Calculated properties

PET-OMat-S (machine-learned potential) predicts that LaScAl2 in P4/mmm has a modulus of rigidity (Hill average) of 31.15 GPa, an E$_{VRH}$ of 79.88 GPa, an elastic modulus C$_{11}$ of 69.41 GPa, an elastic modulus C$_{12}$ of 57.08 GPa, an elastic modulus C$_{13}$ of 50.80 GPa and an elastic modulus C$_{33}$ of 99.06 GPa.
MACE-MPA-0 (machine-learned potential) gives In$_3$O$_6$Sc in No. 148 a softest optical mode frequency at q = 0 (negative if unstable) of 90.23 cm^-1.
GGA-PBEsol gives C$_5$Nb$_2$Si$_2$Ti in No. 160 an E$_{form}$ of 0.06 eV per atom.
r2SCAN+rVV10 gives Mn$_2$Sn$_2$Y in No. 69 a magnetic moment of 1.56 μB/atom.
HSE06 hybrid DFT predicts that Li2BaI4 in C2/m (remark: doubtful: two programs disagree under PBEsol) has a volume of 43.1 Å3/atom.
DFT-LDA predicts that CsMgBeF5 in P1 (remark: doubtful: it includes the strain energy of another functional's geometry) has an E$_{form}$ of -3.35 eV per atom.
HSE06 hybrid DFT predicts that Ca$_2$Sb$_2$Sr in No. 164 has a calculated minimum direct band gap of 2.351 eV.
PET-MAD-S 1.6 (machine-learned potential) gives Be$_2$CdSe$_4$Zn in No. 160 a B$_0$ of 61 GPa.